Calculated properties

At the r2SCAN level, nickel monoaluminide (NiAl) (Pm$\bar{3}$m) (under (110)[1$\bar{1}$1] shear, all other stress components relaxed) shows an interatomic distance of the Ni-Ni neighbours stretched most by the load at 31.5% strain in shear of 3.485 Å, an interatomic distance of the Ni-Ni neighbours stretched most by the load at 33.9% strain in shear of 3.525 Å, an interatomic distance of the Ni-Ni neighbours stretched most by the load at 35% strain in shear of 3.543 Å, an interatomic distance of the Ni-Ni neighbours stretched most by the load at 36.8% strain in shear of 3.571 Å and an interatomic distance of the Ni-Ni neighbours stretched most by the load at 38.5% strain in shear of 3.597 Å.